{"formula": "Ti2PSn", "sg": "#194", "case": "with the lattice vectors of Ti2BSn", "xc": "DFT (PBE)", "DOS within ~0.2 eV of EF [states/eV per atom]": 0.636}